Simulation summary

amorphous 1:4:1 indium-gallium-zinc oxide, O atom (of a hydroxyl; neighbours Ga at 1.87 Å (which has 4 O), In at 2.24 Å (6 O), Zn at 2.49 Å (4 O); H at 0.973 Å; 0.97 Å from the defect) at interstitial H (charge +1; as a hydroxyl; nearest metals Ga at 2.3 Å, Ga at 2.6 Å, In at 2.7 Å, Zn at 3.0 Å and Ga at 3.2 Å); LAK on r²SCAN geometries (remark: such values missed their lab check; a learned potential made the glass; the sign means little, as η is near 1); C_Q(¹⁷O): -5.39 MHz; EFG asymmetry parameter η: 0.85
rutile titania, substitutional Ga impurity at the Ti site next to a substitutional Ga impurity at the Ti site, charge -1, spin 1/2, about C2 symmetry, nucleus: Ti with 6 O at 1.82 to 2.16 Å, 2.16 Å from the atom with the most spin; DD-PBE0 on HSE06 geometries (remark: this charge is never the stable one); ⁴⁷Ti isotropic hyperfine coupling constant: 2.26 MHz; dipolar hyperfine constant T for ⁴⁷Ti (A∥ = a_iso + 2T): -0.16 MHz; e²qQ/h of ⁴⁷Ti: -12.4 MHz; spin density integrated over the atom's Voronoi cell: -0.020 electrons
HfF₃-OSi(OH)₃ + OH⁻ reaction in water (Hf–O bond breaking, Hf silicate cluster model), hydrolysis reaction, 3 additional explicit waters, etchant concentration 1 mol/L; r²SCAN-D4/SMD//B3LYP-D4 (remark: this method missed its lab check; the metal has fewer neighbors than in many solids, so may react far more easily than its film; the metal may hold too few waters; ωB97M-V's barriers on metals are below measured ones; forms with a further bridge, which can be much lower, were left out); log10 of the Eyring rate constant per bond (s⁻¹) at 25 °C and 1 M etchant: 4.6
ZrSi₂ (zirconium disilicide) (Cmcm), freestanding 1.73 nm (010) film, 11-atomic-layer slab, both surfaces Si-terminated, unrelaxed spacing of 2.14 Å to the subsurface Zr layer, T = 300 K, transport along [001]; RPBE on rescaled r²SCAN geometries (remark: not checked against measurements); ballistic Landauer conductance per width: 12.4 G₀/nm; area-normalized ballistic conductance: 0.549 ×10¹⁵ S/m²; specific ballistic conductance (G/A) divided by its bulk value: 1.44; electrical conductivity normalized to the bulk value for the same constant relaxation time: 1.21
the reaction Hf(CH3)2(Cp)* → Hf(CH3)(Cp)* + CH3* on Hf/N-terminated HfN(100); harmonic transition-state theory on RPBE//rev-vdW-DF2 (remark: the saddle has no imaginary mode on a rigid slab); log10 of the forward rate coefficient in s⁻¹ at 200 °C: 5.1; log10 of the forward rate coefficient in s⁻¹ at 300 °C: 6.4; log10 of the forward rate coefficient in s⁻¹ at 400 °C: 7.3; lg(k_rev/s⁻¹) at 300 °C, site-normalised, unit coverages: 4.6
Si₃Ge (P-4m2) doped with vanadium to 7.5×10²⁰ cm⁻³ (2.08% of the silicon sites), ordered alloy, periodic array of neutral dopants, site beside 2 Si and 2 Ge, at the undoped r2SCAN lattice, third-lowest competing form, moved to the site beside 4 Si, site symmetry -42m; r²SCAN (remark: not checked against measurements); ΔE vs. the preferred mm2-site-symmetry configuration: 0.21 eV; mean radius R1 of the first coordination shell of V: 2.434 angstrom; off-site displacement of the vanadium atom: 0.00 angstrom; M_tot per dopant: 1.13 μ_B
ordered In₀.₅Al₀.₅P (P4̄m2), substitutional La impurity at the In site; HSE06; d_min(La–P), q = 0: 2.77 angstrom; off-centre displacement of the La atom at charge 0: 0.06 angstrom
reaction Cu(hfac)2* → Cu(CF3C(O)CC(CF3)O)(hfac)* + H* on Al-terminated θ-CuAl2(001) precovered with 2.7 C2H5 per nm², 1.83 nm² cell, hfac: hexafluoroacetylacetonate; harmonic transition-state theory on optB88-vdW//rev-vdW-DF2 (remark: the same calculation in rev-vdW-DF2 missed its lab check on clean surfaces' barriers; the surface itself rearranges; a lower path, on which other bonds change too, may exist; may be too fast, as any rise to the separated fragments isn't counted; further bonds break past the saddle); log10(reaction probability per collision from the gas) at 300 °C, site blocking by the layer ignored: 0.0
interstitial carbon near the 4H-SiC(0001)/Al₂O₃ interface, 5.4 Å deep on the 4H-SiC side of interface 2, C-face 4H-SiC(0001̄)/Al₂O₃, 1 C + 2 Si bonds at q = +2, 4 Si bonds at q = -2; HSE06 (remark: one site in one model; its depth differs with its charge); net spin magnetic moment in charge state +2: 0.00 μ_B; nearest-neighbor distance of the C atom, to C, charge state +2: 1.257 angstrom; intrinsic atomic orbital (IAO) partial charge of C in charge state +2: -0.34 e
GaN (gallium(III) nitride) (P6₃mc), O_i at the ⟨c⟩ screw threading dislocation core, screw dislocation, b = [0001], line parallel to b, lowest-energy core configuration found, 1 defect per 10.4 Å of dislocation length; r²SCAN (remark: this method missed its lab check in Si; the core shifts or is rebuilt, so it depends on the defects' spacing); segregation energy to the dislocation with EF at VBM + 1.02 eV, sign chosen so that positive means attraction: 4.07 eV; segregation energy to the dislocation with EF at VBM + 2.25 eV, sign chosen so that positive means attraction: 3.51 eV
thermal atomic layer deposition of Al₃Ta from TaI₅ followed by Al(CH₃)₃ on the Al-terminated Al₃Ta(110) surface, doses: 10 Pa for 2 s then 100 Pa for 10 s, with 5 s purges; a mean-field microkinetic model on RPBE//rev-vdW-DF2 (worse than guessing on published processes) (remark: this model missed its lab check; growth from the precursor alone may be false; saturation is unsure, as dense layers rebuild the surface; growth, off the film's composition; the amount may depend on the film's assumed reach; the co-reactant alone keeps depositing its own metal); net areal density of Al atoms added per cycle at 300 °C: 0.17 atoms/nm²
excess Rh atom in non-crystalline Si₂N₂O, charge q = -1, EF − E_VBM = Eg/2, mean of the per-cell minimum-energy sites; DD-PBE0 on r²SCAN geometries (remark: not checked against measurements; a learned potential made the glass); E_sol vs. isolated Rh atom: -2.56 eV
amorphous 2:1:3 indium-gallium-zinc oxide, O atom (neighbours Ga at 1.90 Å (which has 4 O), Zn at 1.91 Å (4 O), In at 2.08 Å (5 O); 3.68 Å from the defect) at interstitial H (charge -1; as H on metal; nearest metals Zn at 1.7 Å, Ga at 1.8 Å, In at 2.6 Å, Ga at 3.0 Å and Zn at 3.0 Å); HSE06 ΔSCF on r²SCAN geometries (remark: not checked against measurements; a learned potential made the glass; usually not the lowest form at this charge; without the cell's charged background, about 0.2 eV higher per unit of positive charge); O 1s core-level shift (CLS) from the mean O binding energy in the pristine film: -0.29 eV
Nb₃Al (triniobium aluminide) (Pm3̄n), freestanding [111]-oriented nanowire, 0.63 nm in diameter,, 16-atom Al₄Nb₁₂ repeat unit; r²SCAN (remark: not checked against measurements; partly reconstructed from the ideal cut; magnetic here, unlike the bulk, perhaps spuriously); E − E_bulk per atom at 0 K: 1.687 eV atom⁻¹; excess energy normalized by the nominal surface area at 0 K: 2.42 J m⁻²
C on the Si site at the tetragonal MoSi₂(110)/Si-terminated 3C-SiC(111) coincidence interface, 1 solute per 0.71 nm², 4:9 surface unit cell match, twist angle 0.1°, SiC strain -2% and -2.3%; RPBE (remark: the same calculation in r2SCAN missed its lab check; an idealized interface, with no sites tried inside the SiC; a lower, rearranged form isn't counted; includes a transfer of charge that parted faces wouldn't have); free-surface minus interface segregation energy per solute atom (Rice-Wang, negative = embrittling), with the solute on the SiC fracture surface: -0.80 eV
zincblende zinc sulphide, substitutional Ag impurity at the Zn site next to a S vacancy, minimum-energy configuration at every charge state; DD-r²SCAN (remark: not checked against measurements); minimum eigenvalue of the elastic dipole tensor P(q = -1), electron chemical potential at the VBM (positive for a defect that expands the host): -13.4 eV; intermediate principal component of the defect elastic dipole in charge state -1, Fermi energy at the valence-band maximum, positive for a defect that expands the host: -11.0 eV; largest principal value of the elastic dipole tensor in charge state -1 with the Fermi level at the VBM (positive for lattice expansion): -11.0 eV